At the transition-state theory on optB88-vdW//r2SCAN+rVV10 level, the reaction RuCp2 → C10H9Ru* + H* (by C-H scission, with the H going to the surface's N; RuCp2 = bis(cyclopentadienyl)ruthenium) at a full inhibitor layer of bis(dimethylamino)dimethylsilane (bound by SiMe2(NMe2)2 → SiC4H12N* + C2H6N*; 1.1 per nm²), less one molecule per cell, on bare TiN(100) (1.78 nm² cell, gas at 10 Pa) (remark: not checked against measurements; the product can fall back, so it assumes a further step that takes 1 s; with estimated vibrations) shows a log10 of the net rate per site in s⁻¹, ignoring competing reactions (150 °C) of -9.5, a log10 of the net rate per site in s⁻¹, ignoring competing reactions (250 °C) of -10.1 and a log10 of the net rate per site in s⁻¹, ignoring competing reactions (350 °C) of -10.4. According to harmonic transition-state theory on rev-vdW-DF2, the reaction CH3CH2CH2* → CH3CH2CH* + H* on Si-terminated Mo3Si(110) (remark: this method missed its lab check on barriers) has a log10 of the forward rate constant in s⁻¹ (200 °C) of 4.8, a log10 of the forward rate constant in s⁻¹ (300 °C) of 6.3, a log10 of the forward rate constant in s⁻¹ (400 °C) of 7.3 and a log10 of the backward rate constant in s⁻¹ (300 °C, per site at unit coverages) of 11.3. At the r2SCAN ΔSCF level, the selenium-nitrogen pair (Se_Si–N_i) in Si-I (charge +1, atom: Se with 4 Si at 2.41 to 3.08 Å, part of the defect) (remark: such values missed their lab check, which had only other elements; one k-point can split like atoms by about 0.3 eV; less sure, as charge may have moved towards the hole) shows a core-level Se 3d binding-energy shift (relative to Se on Si's site at charge 0) of 0.44 eV and a final-state (screening) part of the Se 3d shift (relative to Se on Si's site at charge 0) of 0.25 eV. At the rev-vdW-DF2 level, CH2CCCHCHCH on Al/Ir-terminated IrAl(110) (remark: this method missed its lab check) shows a formation energy (against CH4(g) and H2(g)) of 6.50 eV. According to ωB97M-V//r2SCAN+rVV10, the reaction CH3* + H* → CH4(g) (recombinative desorption) at two bonded surface atoms (Ga-CH3 and N-H) on GaN (10-10) surface, otherwise clean (cell cross-section 1.32 nm² parallel to the surface) (remark: r2SCAN+rVV10 missed its lab check on barriers) has an activation barrier of 2.61 eV and a reverse barrier (from the adsorbed products) of 1.14 eV. At the r2SCAN+rVV10 level, a surface O atom (bonded to 3 Hf, and to Ru of the adsorbate; 1.4 Å below the adsorbate-free surface's top heavy atom; one of 2 alike) beside the adsorbed product of the step O-H* + Ru(EtCp)2 → O-Ru(EtCp)* + EtCpH on hydroxylated (-111) surface of monoclinic HfO2 with 2.3 terminal and 2.3 bridging OH groups per nm² (adsorbed at an areal density of 0.76/nm²) (remark: the product may have lower forms) shows a shortest bond length O-Hf of 2.18 Å, a longest bond length O-Hf of 2.27 Å and a bond length O-Ru (to the adsorbate) of 2.19 Å. At the ωB97X-D3(BJ) level, gaseous SiMe2(CF3) (name: dimethyl(trifluoromethyl)silicon) shows a zero-point energy of 2.401 eV. According to r2SCAN+rVV10//rev-vdW-DF2, the detachment of a ligand from Ru(acac)3* to form Ru(acac)2* and acac* on the (10-15) facet of ruthenium (acac: acetylacetonate) (remark: this method puts whole depositions too far uphill) has a reaction energy (each species adsorbed separately) of -1.66 eV. According to r2SCAN+rVV10, the reaction Mo(CO)6 → Mo(CO)5* + CO at a full inhibitor layer of benzenethiol (bound by PhSH + OH* → C6H5S* + H2O; 2.7 per nm²) on a-Al2O3 with an OH site density of 7.2 sites/nm² (cell footprint 1.11 nm²) (remark: not checked against measurements; an unconfirmed saddle; one patch of a glass that a learned potential made; the slab has a lower form) has a transition-state energy (relative to the separated reactants) of 1.70 eV and an activation barrier (from the adsorbed state) of 2.57 eV. At the r2SCAN+rVV10 level, the reaction [C2H5O]* + HfCp2Me2 → Me* + [C2H5O]Hf(C5H5)2Me (HfCp2Me2 = bis(cyclopentadienyl)dimethylhafnium) at a full inhibitor layer of ethanol (bound by EtOH → C2H5O* + ½ H2; 6.7 per nm²), less one molecule per cell, on clean (110) surface of tungsten (cell footprint 1.48 nm²) (remark: not checked against measurements; the reference layer relaxed to a lower form) shows a reaction energy (from the separated reactants to the adsorbed products) of -0.88 eV. According to HSE06 on r2SCAN geometries, an O atom (bonded to 2 In and 1 Ga at 1.85 to 2.22 Å) in a-InGaO (In:Ga = 1:2) (quenched structure 2, no defects) (remark: such values missed their lab check; a learned potential made the glass) has a quadrupole coupling C_Q of ¹⁷O of 6.19 MHz. At the B2GP-PLYP-D3(BJ)//ωB97X-D3(BJ) level, the gas-phase ion-pair formation e⁻ + InCl3(thf) → InCl2(thf)⁺ + Cl⁻ + e⁻ (thf: tetrahydrofuran) (remark: not checked against measurements) shows a thermochemical threshold energy at 0 K of 7.15 eV. At the detailed balance with unit sticking on optB88-vdW//rev-vdW-DF2 level, C2H6 adsorbed on Co/Si-terminated CoSi2(110) (remark: the same calculation in rev-vdW-DF2 missed its lab check on binding energies) shows a log10 of the desorption rate constant in s⁻¹ (200 °C) of 11.1, a log10 of the desorption rate constant in s⁻¹ (300 °C) of 11.5 and a log10 of the desorption rate constant in s⁻¹ (400 °C) of 11.8. According to ωB97M-V//PBE0-D3(BJ), the gas-phase reaction Ni(MeCp)2 + H2 → Ni(MeCp)H + MeCpH (remark: not checked against measurements; oxidative addition wasn't searched) has an activation enthalpy at 298 K (one step, from separated reactants) of 155.4 kJ/mol, a Gibbs energy of activation at 298 K and 1 bar (one step, from separated reactants) of 189 kJ/mol, a Gibbs energy of activation at 500 K and 1 bar (one step, from separated reactants) of 214 kJ/mol and a Gibbs energy of activation at 700 K and 1 bar (one step, from separated reactants) of 239 kJ/mol. According to ωB97X-D3(BJ), gaseous Pd(OAc) (name: (acetato)palladium) has a Pd-O distance (center to ligand) of 2.168 Å and a O-Pd-O angle of 61 degrees. According to r2SCAN on HSE06 geometries, B on C's site next to B on C's site in 4H-SiC (P63mc) (4H polytype, charge +1, spin 1/2, on the quasi-cubic site of C and the quasi-cubic site of C, about C1 symmetry, nucleus: B with 4 Si at 1.94 to 2.12 Å, part of the defect and with the most spin) (remark: probably depends on the cell's size) has a quadrupole coupling eQVzz/h of ¹¹B of 2.61 MHz and a net spin on the atom (in its Voronoi cell) of 0.114 electrons. According to LAK on r2SCAN geometries, an H atom (of a hydroxyl; nearest O at 0.969 and 2.34 Å; its O has Ga at 1.92 Å (which has 5 O), Ga at 2.02 Å (4 O)) at interstitial H (charge -1; as a hydroxyl; nearest metals Ga at 2.4 Å, Ga at 2.5 Å, Ga at 2.9 Å, In at 3.1 Å and Ga at 3.3 Å) in amorphous 1:4:1 indium-gallium-zinc oxide (remark: such values missed their lab check, which had only other elements; a learned potential made the glass; metals trap two of the electrons, and in HSE06 such forms are almost never as stable as charge +1) has a quadrupole coupling C_Q of ²H of 0.292 MHz and a field-gradient asymmetry η of 0.05. At the optB88-vdW//rev-vdW-DF2 level, the elementary step MoOF2* + * → MoF2* + O* on Mo(110) (remark: this method puts whole depositions too far uphill) shows a reaction energy (each species adsorbed separately) of -0.73 eV. At the DFT-r2SCAN level, the carbon-gallium pair (C_O–Ga_i) in beta-Ga2O3 (defect charge +1, 4-fold Ga site (Ga–O 1.84–1.87 Å) and 3-fold O site (O–Ga 1.84–1.94 Å)) shows a Bader charge of O (one atom 3.3 Å from the defect's centre) of -1.30 e, a Bader charge of Ga (one atom 3.6 Å from the defect's centre) of 1.90 e, a Bader charge of O (one atom 3.8 Å from the defect's centre) of -1.31 e, a Bader charge of Ga (one atom 3.8 Å from the defect's centre) of 1.94 e, a Bader charge of Ga (one atom 3.9 Å from the defect's centre) of 1.99 e and a Bader charge of O (mean over 2 atoms 4.6 Å from the defect's centre) of -1.30 e. At the DFT-r2SCAN level, the manganese interstitial in cassiterite (O2Sn) shows a Bader charge of the Mn atom (defect charge +4) of 1.95 e, a Bader charge of the Mn atom (defect charge +3) of 1.75 e and a Bader charge of the Mn atom (defect charge +2) of 1.47 e. At the ωB97M-V/SMD//B3LYP-D4 with no outer waters level, [BiCl2(OH)(H2O)2] in aqueous solution (distorted square pyramid, spin multiplicity 1) shows an intrinsic atomic orbital charge on Bi of 1.55 e, a mean intrinsic atomic orbital charge per Cl ligand of -0.60 e, an intrinsic atomic orbital charge on the hydroxide ligand of -0.55 e, a mean intrinsic atomic orbital charge per water ligand of 0.10 e and an intrinsic atomic orbital charge on the most positive H of 0.428 e. At the ωB97M-V/SMD//B3LYP-D4 with no outer waters level, aqueous [SbF3(OH)2]²⁻ (distorted square pyramidal, singlet) shows an intrinsic atomic orbital charge on Sb of 1.59 e, a mean intrinsic atomic orbital charge per F ligand of -0.78 e, a mean intrinsic atomic orbital charge per hydroxide ligand of -0.63 e and an intrinsic atomic orbital charge on the most positive H of 0.375 e. At the PBE0-D3(BJ)//ωB97X-D3(BJ) level, the gas-phase dissociative ionization e⁻ + In(CH2SiMe3)Cl2 → In(CH2SiMe3)Cl + Cl⁺ + 2 e⁻ (remark: not checked against measurements) shows a thermochemical threshold energy at 0 K of 16.82 eV. According to LAK on r2SCAN geometries, an O atom (bonded to 2 Ga and 1 Zn; 2.53 Å from the defect) at an O vacancy holding one H (charge +1; as H on metal; the missing O was bonded to 3 In and 1 Ga; nearest metals In at 2.1 Å, Ga at 2.2 Å, In at 2.3 Å, In at 2.7 Å and Zn at 3.0 Å) in amorphous 4:1:1 indium-gallium-zinc oxide (remark: such values missed their lab check; a learned potential made the glass) has a quadrupole coupling C_Q of ¹⁷O of 4.49 MHz.